First-principles data

According to DLPNO-CCSD(T)/CBS//B3LYP-D4 plus ωB97M-V/SMD solvation, Si(OSiH3)F2–OSiH3 + H2O (aqueous Si–O cleavage, SiO2 cluster model) (no further explicit solvent waters, etchant at 1 M, direct pathway, no adduct) (remark: this method missed its lab check) has a Gibbs energy of the reactant complex relative to the separated reactants (25 °C) of 15.7 kJ/mol, a Gibbs energy of the transition state relative to the separated reactants (Si-O forms, Si-O breaks and H transfer, 25 °C) of 138.8 kJ/mol and a Gibbs energy of the product complex relative to the separated reactants (25 °C) of 31.4 kJ/mol.

According to PBE0-D3(BJ)/SMD//B3LYP-D4, H3PO4-mediated Al–O bond scission in the Al2O3 model cluster AlCl2(H2O)-OAl(OH)2(H2O) in water (explicit solvation by 3 further H2O, 1 mol dm⁻³ etchant, mechanism in which the metal first coordinates the new ligand) (remark: this method missed its lab check; includes the metal's uptake of water; the metal may hold too few waters; forms with a further bridge, which can be much lower, were left out) has a Gibbs energy of the reactant complex relative to the separated reactants (25 °C) of -38.3 kJ/mol, a Gibbs energy of the first transition state relative to the separated reactants (Al-O forms, 25 °C) of -11.2 kJ/mol, a Gibbs energy of the intermediate relative to the separated reactants (with the bond whole and a new group other than water on the metal, 25 °C) of -46.1 kJ/mol, a Gibbs energy of the second transition state relative to the separated reactants (Al-O breaks, 25 °C) of -10.2 kJ/mol and a Gibbs energy of the product complex relative to the separated reactants (25 °C) of -44.6 kJ/mol.

According to r²SCAN-D4/SMD//B3LYP-D4, OH⁻-mediated Si–O bond scission in the SiO2 model cluster Si(OH)3-OSi(OH)2F in water (plus 3 explicit H2O, etchant conc. 1 M, proceeding associatively) (remark: this method missed its lab check) has a Gibbs energy of the reactant complex relative to the separated reactants (25 °C) of -51.0 kJ/mol, a Gibbs energy of the first transition state relative to the separated reactants (Si-O forms and 2 H transfers, 25 °C) of 7.5 kJ/mol, a Gibbs energy of the intermediate relative to the separated reactants (adduct, 25 °C) of -10.5 kJ/mol, a Gibbs energy of the second transition state relative to the separated reactants (Si-O breaks, 25 °C) of 8.5 kJ/mol and a Gibbs energy of the product complex relative to the separated reactants (25 °C) of -35.0 kJ/mol.

At the ωB97M-V/SMD//B3LYP-D4 level, the reaction of the SiGe model cluster Ge(SiH3)2(OH)-SiH3 with HF2⁻ and NH4⁺ in water that breaks the Ge–Si bond (3 additional explicit water molecules, 1 M preassociated etchant, direct pathway without adduct formation) (remark: this method missed its lab check) shows a Gibbs energy of the reactant complex relative to the separated reactants (25 °C) of 21.6 kJ/mol, a Gibbs energy of the intermediate relative to the separated reactants (with the bond broken and a new group on the center, 25 °C) of 154.7 kJ/mol and a Gibbs energy of the product complex relative to the separated reactants (25 °C) of -9.3 kJ/mol.